Calculated properties

When a Si dangling bond (backed by two Si and one Ge, a centre of the Pb family) near the interface of SiO2 on biaxially strained Si0.75Ge0.25(001) (in-plane lattice constant of Si) (depth in Si0.75Ge0.25 = 0.9 Å, relative to interface 1) is calculated with HSE06 (remark: one site in one model; this method failed its lab check on Si and SiC), the Fermi level position above the Si0.75Ge0.25 VBM where the stable charge state changes between 0 and -1 is 0.56 eV, the distance below the Si0.75Ge0.25 CBM of the Fermi level at which charge states 0 and -1 have equal formation energy is 0.35 eV, the (0/-1) charge transition level above the VBM of amorphous SiO2 is 4.31 eV and the (0/-1) charge transition level below the CBM of amorphous SiO2 is 3.17 eV. We ran TASK on the H interstitial near the interface between HfO2/SiO2 and Si0.75Ge0.25(001) strained to Si (0.6 Å into the amorphous SiO2 from interface 4, the lower (001) face of Si0.75Ge0.25 against SiO2, bonded to 2 Si at charge +1, bonded to 1 Si at charge -1) (remark: one site in one model; one charge is only metastable; a lower state of another sort isn't counted; its depth differs with its charge; the same calculation in HSE06 missed its lab check) and found that its Fermi level position above the Si0.75Ge0.25 VBM where the stable charge state changes between +1 and 0 is -0.47 eV.